DFT results

hexagonal CaMg6Y [No. 187], neutral point defect Y_Mg (site 1 of 2), 48-atom host supercell, chemical potentials taken from the elemental phases; r2SCAN+SOC (remark: doubtful: it includes the strain energy of another functional's geometry); formation enthalpy 0.34 eV
monoclinic PdAgF4 [No. 14]; WC (remark: doubtful: a missing or small moment may come from starting with too little spin, or none); N(E) within ~0.4 eV of EF 0.414 states/eV per atom
hexagonal NaSe [No. 194], point defect Sb_Se, 1/16 substitution; r2SCAN+D4 (remark: doubtful: it includes the strain energy of another functional's geometry); ΔE_sub 1.79 eV
tetragonal Rb2SnBr2Cl4 [No. 139]; r²SCAN; density ρ 3.502 g/cm³; nearest-neighbor distance averaged over all atoms 2.760 angstrom; a 7.350 angstrom; length of lattice vector c 10.38 angstrom; mean nearest-neighbour (NN) separation for bromine 2.604 angstrom; mean nearest-neighbour (NN) separation for chlorine 2.456 angstrom